crystal & space group & system & method & remark & result & observed \\
\hline
tungsten molybdenum vanadium telluride W₂MoVTe₈ & P3m1 & (0001)-plane biaxial strain: +1.5% & MS0 & - & largest atomic spin magnetic moment 1.190 μB & - \\
vanadium hafnium tantalum carbide V₃Hf₂Ta₃C₈ & P2/m & - & r²SCAN & - & density of states within about 0.4 eV of the Fermi energy 0.392 states/eV per atom; polycrystalline shear modulus in the Voigt-Reuss-Hill approximation 218.2 GPa; aggregate Young's modulus Y (VRH) 527.0 GPa; Poisson's ratio from the Hill-averaged bulk and shear moduli 0.208; longitudinal wave speed cL in a polycrystal 7.259 km s⁻¹; transverse acoustic velocity vT in polycrystalline form 4.409 km s⁻¹ & - \\
HfPdCdAl & F-43m & - & DFT-LDA & - & heat of formation -0.40 eV per atom & - \\
calcium manganese oxide CaMn₂O₅ & Pmmn & - & MS2 & - & largest atomic spin magnetic moment 2.523 μB & - \\
strontium osmium bismuth oxide Sr₂OsBiO₆ & R3̄ & at the lattice parameters of Ba₂OsBiO₆ & GGA-PBEsol & - & bulk elastic modulus 102 GPa & - \\
HfZn₃Ga₃ intermetallic & R3̄m & (0001)-plane biaxial strain: -1% & GGA-PBEsol & - & density of states within about 0.2 eV of the Fermi energy 0.264 states/eV per atom; strain-induced change in total energy 2.558 meV per atom; average in-plane stress (σxx + σyy)/2 (tensile > 0) -2.442 GPa & - \\
Nb₂Pb intermetallic & I4/mmm & - & r²SCAN & - & ρ 10.95 g cm⁻³; mean nearest-neighbor separation 2.919 Å; lattice parameter a 3.585 Å; unit-cell edge length c 9.279 Å; Pb-site bond length averaged over the 10 nearest neighbours 3.015 Å & - \\
diiron silicide & P3̄m1 & +0.8% uniaxial deformation along [0001] & r²SCAN & doubtful & density of states within about 0.2 eV of the Fermi energy 0.357 states/eV per atom; spin polarization around the Fermi energy 65.32 %; largest atomic spin magnetic moment 2.767 μB & - \\
4H-zinc monosulfide & - & (112̄0)-plane biaxial strain: +1% & HSE & doubtful: the reference from which the result counts may be unsound & strain-induced change in total energy 1.467 meV per atom & - \\
In2BiSb & P21/m & +1.5% biaxial strain in the (100) plane & GGA-PBEsol & - & lattice parameter a 4.685 Å; cell length b 4.947 Å; unit-cell edge length c 9.819 Å; ρ 8.179 g cm⁻³; mean nearest-neighbor separation 3.056 Å; distance from antimony to the closest atom in its first coordination shell 3.033 Å & - \\
Ge5C3 & P-4m2 & - & WC & - & volume per atom 14.9 Å³ per atom & - \\
lead tin selenide Pb₇SnSe₈ & Fm3̄m & - & PBEsol0 & - & calculated bandgap energy 0.84 eV & - \\
InBiS2 & C2/m & at 3 GPa & r²SCAN & - & calculated bandgap energy 0.00 eV & - \\
strontium cobalt gallium oxide SrCoGaO₆ & P312 & - & r²SCAN & - & lattice parameter a 5.016 Å; unit-cell edge length c 5.364 Å; ρ 4.436 g cm⁻³; mean nearest-neighbor separation 1.910 Å & - \\
manganese nickel antimonide MnNiSb₂ & P3̄m1 & - & r²SCAN & not the ground state & second-order elastic constant C12 53.45 GPa; second-order elastic constant C13 59.89 GPa; second-order elastic constant C33 123.3 GPa; second-order elastic constant C44 48.24 GPa; largest atomic spin magnetic moment 4.015 μB; Poisson's ratio from the Hill-averaged bulk and shear moduli 0.291 & - \\
rock-salt germanium(II) selenide & - & - & SCAN & - & heat of formation -0.18 eV per atom & GeSe (Pnma): formation enthalpy -50.3 kJ/mol (298.15 K) \\